Computed values

## Nb3GaC (Cmcm), dilute Cu solute
DFT (r2SCAN) results
remark: it replaces Ga
heat of solution at saturation: 0.20 eV
change of volume: -1.8 Å³ per solute atom